Simulation summary

With SCAN+rVV10, we obtain for CaPS<sub>3</sub> (R-3) (remark: doubtful: it includes the strain energy of another functional's geometry) an E<sub>form</sub> of -1.2 eV per atom.

Calculations on a 2D form of PtNiS<sub>4</sub> (P2/m) (1-layer) with HSE06+BSE yield a binding energy of the lowest zero-momentum exciton of 0.476 eV.

Calculations on the (11-20) Sc<sub>2</sub>PBi surface (R-3m) (d<sub>slab</sub> = 3.8 Å) with DFT (r2SCAN) yield an electron affinity (EA) of 4.0 eV.

Calculations on HfSnSe<sub>4</sub> (P2<sub>1</sub>/m) with r²SCAN+D3(BJ) yield a mean atomic volume of 26 Å³ per atom.

Calculations on the (010) surface of SnGe3Se3Te (Cm) (6.1 Å film) with hybrid DFT (HSE06) yield an ionization potential of 5.4 eV.

With DFT (r2SCAN), we obtain for Fe<sub>13</sub>InGa<sub>2</sub> (Amm2) an E<sub>form</sub> of 0.0 eV per atom.

Calculations on Ta<sub>Pu</sub> in PuSe (Fm-3m) (1/16 substitution) with DFT-PBEsol yield a ΔE<sub>sub</sub> of 3.6 eV.

Calculations on V<sub>2</sub>Sn<sub>3</sub>Se<sub>10</sub> (C2/m) with r²SCAN+D3(BJ) yield a unit cell dimension a of 13.74 Å, a lattice constant b of 3.665 Å, a c of 14.51 Å, a D<sub>calc</sub> of 5.679 g/cm^3, an average nearest-neighbor distance ⟨d<sub>NN</sub>⟩ of 2.578 Å and a ∠(a, c) of the conventional cell of 93.07 °.

With DFT-PBEsol, we obtain for the (100) BaCaCdSb<sub>2</sub> surface (Cmc2<sub>1</sub>) (d<sub>slab</sub> = 4.7 Å) an electron affinity (EA) of 3.1 eV.

With hybrid DFT (HSE06), we obtain for neutral H<sub>i</sub> in Ti<sub>2</sub>Al (I4/mmm) (supercell of 27 atoms, under titanium-rich conditions) (remark: doubtful: it includes the strain energy of another functional's geometry) a defect formation energy of -0.5 eV.

With HSE06+D3(BJ), we obtain for Nb<sub>Mo</sub> (site 2 of 2) in TaMo<sub>3</sub>Se<sub>8</sub> (Imm2) (1/6 substitution) a DOS near E<sub>F</sub> (about ±0.4 eV) of 0.343 states/eV per atom.

Calculations on BaLaAsSe (R3m) with DFT-PBEsol yield a mean atomic volume of 32 Å³ per atom.

With DFT (r2SCAN), we obtain for the (010) Ti<sub>2</sub>AgAl<sub>3</sub> surface (Cmmm) (d<sub>slab</sub> = 12.4 Å) a work function φ of 4.2 eV.

With MACE-MPA-0 (machine-learned potential), we obtain for neutral v<sub>Sc</sub> in MgSc<sub>2</sub>RuC (P4/mmm) (relative to the pure elements, supercell of 30 atoms) a defect formation energy of 2.6 eV.

Calculations on Ca<sub>2</sub>Ni (P-1) with DFT (r2SCAN) yield a mean atomic volume of 29 Å³ per atom.

Calculations on Li<sub>Pd</sub> (site 2 of 3) in Mg<sub>2</sub>Pd<sub>3</sub>Sn<sub>2</sub> (R3m) (1/12 substitution) with DFT-PBEsol yield a ΔE<sub>sub</sub> of 0.9 eV.